Simulation summary

CrW2NbN2 in P4mm, #99
functional: PBEsol
cell volume per atom: 11.7 A^3/atom

ordered PbS0.5Te0.5 (11-20) in R3m, #160, film 10.6 angstroms in thickness
functional: r2SCAN
E_vac − E_VBM: 4.81 eV

Ca3Mg4La in P4/mmm, (110) surface, 8.3 Å film
functional: r2SCAN
remark: doubtful
DOS near EF (about ±0.2 eV): 1.081 states/eV per atom

Al5RhRu4 in P4/mmm, #123, Fe-on-Ru substitution (site 1 of 2), substitution level 1/16
functional: MACE-MPA-0 (machine-learned potential)
substitution energy: 0.68 eV

Ba2Sr2S3O in I4/mmm
functional: r2SCAN
bulk modulus B0: 51 GPa

Fr3As in P63/mmc, #194
functional: PBEsol
remark: doubtful: the average over energy may be far from the value at the Fermi level itself, and can even change the other way
DOS near EF (about ±0.4 eV): 0.676 states/eV per atom

Cd3SSeTe (100) in Imm2, #44, film 4.4 angstroms in thickness
functional: HSE06@PBE
calculated band gap: 2.37 eV

ordered Sn0.25Si0.75 (100) in Pmmn, #59, H-terminated 10.1 Å slab
functional: HISS+SOC
CBM depth below vacuum: 3.26 eV

CaBi2O4 in C2/m, (001) surface, 12.2 Å film
functional: HSE03
calculated band gap: 3.03 eV

MnCrIn2O6 in P1, #1, neutral O vacancy (site 1 of 6), 30-atom supercell
functional: PBEsol
net spin magnetisation per cell: 21 μB
largest atomic spin magnetic moment: 3.445 μB

Ti2Ni3 in Cmcm, (001) surface, 8.5 Å film
functional: PBEsol
specific surface energy: 2.09 J m-2

CoAsTe in P213, (001) surface, 8.9 Å film
functional: r2SCAN
specific surface energy: 0.84 J m-2

AlGaAgNaO4 in I-4, #82
functional: MACE-MPA-0 (machine-learned potential)
modulus of rigidity (Hill average): 34.43 GPa
Hill-averaged Young's modulus: 91.04 GPa
elastic stiffness c11: 133.4 GPa
elastic stiffness c12: 61.96 GPa
elastic stiffness c13: 72.92 GPa
elastic stiffness c33: 93.40 GPa

Ir3Nb2Mg (110) in P4/mmm, #123, film 8.2 angstroms in thickness
functional: r2SCAN
specific surface energy: 2.38 J m-2

NaO (010) in Immm, #71, film 19.4 angstroms in thickness
functional: r2SCAN
CBM depth below vacuum: 2.01 eV

ScRuIn in I4mm, (110) surface, 4.7 Å film
functional: r2SCAN
average nearest-neighbor distance ⟨dNN⟩: 2.576 Å
vertical distance between the film's topmost and bottommost nuclei: 2.602 Å
minimum atomic pair distance r_min: 2.474 Å

CeNiAs in P-6m2
functional: PBEsol
largest atomic spin magnetic moment: 0.489 μB
DOS near EF (about ±0.4 eV): 2.684 states/eV per atom
spin polarisation in the vicinity of the Fermi level: 41.59 %

Y2RuNi3P4 in P-4m2, S substituting for P (site 2 of 3), 1 in 16
functional: HSE06
substitution energy: 0.66 eV

Ag4Pd2Ca in I4/mmm, #139, neutral Ag antisite on the Pd site, 28-atom supercell
functional: r2SCAN+SOC
DOS near EF (about ±0.4 eV): 0.302 states/eV per atom

Ru2ScKO6 in Imm2, #44
functional: r2SCAN
cell volume per atom: 11.4 A^3/atom

NbS2H, P substituting for S in a sheet, 1 in 18
functional: r2SCAN
substitution energy: 2.54 eV

AuRu2Nb2 in P4/mbm, #127
functional: r2SCAN
unit-cell parameter a: 7.355 Å
c: 3.046 Å

CoY3Te (110) in P21/m, #11, film 10.4 angstroms in thickness
functional: PET-OMat-S (machine-learned potential)
specific surface energy: 0.97 J m-2

In2BaTe4 (100) in I422, #97, film 4.2 angstroms in thickness
functional: PET-MAD-S 1.6 (machine-learned potential)
specific surface energy: 0.22 J m-2

Pt12Cr3V in Im-3m, #229
functional: SevenNet-l3i5 (machine-learned potential)
polycrystalline transverse sound velocity: 2.203 km s⁻¹
Debye temperature ΘD from the average sound velocity: 297.8 K

Zr2S3 in P-31c, #163, neutral S vacancy, 40-atom supercell
functional: MS0
DOS near EF (about ±0.4 eV): 0.435 states/eV per atom

Co2IrCr in Cmcm, #63
functional: r2SCAN
remark: doubtful
cell volume per atom: 12.1 A^3/atom

Ag3SF2 (010) in Immm, #71, film 9.8 angstroms in thickness
functional: r2SCAN
calculated band gap: 0.00 eV

MgPt6Al in P4/mmm, neutral Pt vacancy (next to 4 Al and 8 Pt), 32-atom cell, from the pure elements
functional: r2SCAN
formation energy E_f: 1.42 eV

V2ZnN in P63/mmc, (10-10) surface, 7.4 Å film
functional: HSE06
E_vac − EF: 4.12 eV

RhVSb (110) in F-43m, #216, film 6.4 angstroms in thickness
functional: PBEsol
E_vac − EF: 4.54 eV

InCu3P2O8 in C2/m, #12
functional: HSE06
calculated band gap: 2.38 eV